First-principles data

Compound  Symmetry  Functional  Maximum integrated spin magnetization within an atomic sphere [Bohr magnetons]
MnGeOS  P4/nmm, no. 129  r2SCAN meta-GGA  3.82